First-principles data

cubic V3Si, under 12 GPa | DFT-LDA | N(E) within ~0.2 eV of E_F: 1.468 states/eV per atom
AlGa3N2As2 [Cm, #8] | DFT (PBE) | N(E) within ~0.2 eV of E_F: 0.051 states/eV per atom
ReWTe4 [P-6m2, #187], under 1.5 GPa | DFT (r2SCAN) | N(E) within ~0.2 eV of E_F: 0.567 states/eV per atom
C15b Laves phase SnCu4Mg, ε_[110] = +1.5%, uniaxial | PW91 (remark: doubtful) | N(E) within ~0.2 eV of E_F: 0.152 states/eV per atom
Ta2CaSrO6 [I-42m, #121] | DFT (PBE) | N(E) within ~0.2 eV of E_F: 0.271 states/eV per atom
Ga2PdLu [Cmmm, #65] | WC | N(E) within ~0.2 eV of E_F: 0.511 states/eV per atom
Fe2YLaO6 [P4/mmm, #123] | RPBE | N(E) within ~0.2 eV of E_F: 0.473 states/eV per atom | degree of spin polarisation around E_F: -54.01 % | maximum atom-resolved spin moment: 2.643 Bohr magnetons
Y2PCl3 [P4/mmm], -4.5% biaxial strain in the (100) plane, other dimensions held | DFT (r2SCAN) | N(E) within ~0.2 eV of E_F: 0.159 states/eV per atom
CdI2-type VTe2, with the lattice vectors of PtTe2 | DFT (PBEsol) | N(E) within ~0.2 eV of E_F: 1.320 states/eV per atom | degree of spin polarisation around E_F: 67.13 % | maximum atom-resolved spin moment: 1.639 Bohr magnetons
Hf2CN [R-3m], +1% uniaxial strain along [100] | DFT (PBEsol) | N(E) within ~0.2 eV of E_F: 0.229 states/eV per atom | ⟨v_F⟩: 8.787 10⁵ m/s
YBaAs [I4/mmm, #139], -2% (110) biaxial strain | DFT (PBEsol) | N(E) within ~0.2 eV of E_F: 1.015 states/eV per atom
Ta5SbAs3 [Cm] | DFT (r2SCAN) | N(E) within ~0.2 eV of E_F: 0.312 states/eV per atom
B2 RuSc [Pm-3m, #221] | WC | N(E) within ~0.2 eV of E_F: 0.946 states/eV per atom | ⟨v_F⟩: 5.123 10⁵ m/s | unscreened plasma energy averaged over polarisation directions: 7.331 eV | (ρλ)_avg over directions: 6.420 10⁻¹⁶ Ω m²
Au4N3Br2Cl [C2, #5], ε_[100] = -3%, uniaxial | DFT (PBE) | N(E) within ~0.2 eV of E_F: 0.256 states/eV per atom | elastic strain energy: 2.716 meV/atom | applied uniaxial stress (σ > 0 for tension): -1.350 GPa
Y4LaMg5 [P4/mmm, #123], ε_[100] = -0.5%, uniaxial | DFT (PBEsol) | N(E) within ~0.2 eV of E_F: 1.222 states/eV per atom
TiFeO3 [R3c] | DFT (PBEsol) (remark: not the ground state; doubtful) | N(E) within ~0.2 eV of E_F: 0.417 states/eV per atom | degree of spin polarisation around E_F: -100 %